Calculated properties

We ran r2SCAN meta-GGA on SbVSe4 (space group P-6m2, #187) and found that its magnetic moment per atom is 0.17 μB/atom.